As measured, VSb2O5 (C2/c) has a density of 5.26 g/cm³ (stibivanite-2M, calculated from X-ray cell). r2SCAN+U+rVV10 predicts that stibivanite (VSb₂O₅) (C2/c, monoclinic) has a D_calc of 5.40 g/cm^3 and an energy relative to competing phases of 31 meV atom⁻¹.
r2SCAN predicts that tetragonal Ca₅Pt₃ (I4/mcm, tetragonal) (spin-restricted) has a D_calc of 6.73 g/cm^3, a cohesive energy per atom of 4.28 eV per atom and a density of states at the Fermi level of 0.30 per eV per atom.
r2SCAN+rVV10 gives rhombohedral Li₃CaMnN₃ (R-3, rhombohedral) a D_calc of 3.06 g/cm^3, an energy relative to competing phases of -25 meV atom⁻¹ and a cohesive energy per atom of 3.96 eV per atom.
r2SCAN+rVV10 gives trigonal KPd₃Te₃ (P31m, trigonal) a D_calc of 6.46 g/cm^3, a cohesive energy per atom of 3.58 eV per atom and a density of states at the Fermi level of 0.37 per eV per atom.
r2SCAN+rVV10 gives trigonal Rb₂PdC₂ (P-3m1, trigonal) a D_calc of 3.87 g/cm^3, an energy relative to competing phases of 6 meV atom⁻¹ and a cohesive energy per atom of 4.32 eV per atom.
r2SCAN predicts that Ni7Os6Be16 (Fm-3m) (no spin) has a D_calc of 10.22 g/cm^3, a cohesive energy per atom of 5.17 eV per atom and a density of states at the Fermi level of 0.372 per eV per atom.
r2SCAN+rVV10 predicts that double perovskite Cs₂NaYCl₆ has a D_calc of 3.25 g/cm^3, an energy relative to competing phases of -30 meV atom⁻¹ and a cohesive energy per atom of 4.03 eV per atom.
r2SCAN+rVV10 gives tetragonal CuAu₂TaTe₄ (P-42m, tetragonal) a D_calc of 8.40 g/cm^3, an energy relative to competing phases of -2 meV atom⁻¹ and a cohesive energy per atom of 4.00 eV per atom.